{"formula": "Cs2PbCl2Br2", "sg": "I4/mmm", "xc": "DFT-PBEsol", "bulk modulus [GPa]": 17}
{"formula": "RbLiO2", "sg": "P6_3/mmc", "xc": "SevenNet-0 (machine-learned potential)", "bulk modulus [GPa]": 58}
{"formula": "Ta5Mo", "sg": "Cmmm", "xc": "EAM (force field)", "bulk modulus [GPa]": 202}
{"formula": "Zn3Zr2TiN6", "sg": "P31m", "xc": "DFT-PBEsol", "bulk modulus [GPa]": 191}
{"formula": "Li4SrBi2", "sg": "R-3m", "xc": "PET-OMAD-S (machine-learned potential)", "bulk modulus [GPa]": 26}
{"formula": "Mn4Fe2AlPb", "sg": "I4/mmm", "xc": "SevenNet-0 (machine-learned potential)", "bulk modulus [GPa]": 143}
{"formula": "BaMg4Ga2Pb", "sg": "P4/mmm", "xc": "DFT-PBEsol", "bulk modulus [GPa]": 40}
{"formula": "MoCuAl", "sg": "P4/nmm", "xc": "MACE-MPA-0 (machine-learned potential)", "bulk modulus [GPa]": 160}
{"formula": "TaW4Mo", "sg": "Cmm2", "xc": "DFT-PBEsol", "bulk modulus [GPa]": 296}
{"formula": "LaYCu2", "sg": "Fm-3m", "xc": "PET-OMat-S (machine-learned potential)", "bulk modulus [GPa]": 60}
{"formula": "RhNiHg2", "sg": "P4/mmm", "xc": "DFT-HSE06", "bulk modulus [GPa]": 148}
{"formula": "Mo4Ir3Pt", "sg": "Cmm2", "xc": "DFT-PBEsol", "bulk modulus [GPa]": 331}